{"compound": "oxygen interstitial close to the amorphous ZrO2/amorphous Al2O3 interface", "system": "0.2 Å into the amorphous Al2O3 from interface 2, bonded to 1 Al + 1 O + 2 Zr at charge 0, bonded to 2 Al + 1 Zr at charge -2", "method": "TASK", "remark": "one site in one model; a metastable level in HSE06; the defect moves or rebonds away from this site; not converged with the cell's size; its depth differs with its charge; the same calculation in HSE06 missed its lab check", "transition level above valence band of amorphous ZrO2 (-1/-2) [eV]": 1.11}
{"compound": "an O vacancy near the interface of amorphous ZrO2 on amorphous SiO2", "system": "4.1 Å into the amorphous SiO2 from interface 2, at a site bonded to 2 Si", "method": "r²SCAN", "remark": "one site in one model; not converged with the cell's size; the same calculation in HSE06 missed its lab check", "transition level above valence band of amorphous ZrO2 (+2/0) [eV]": 1.44}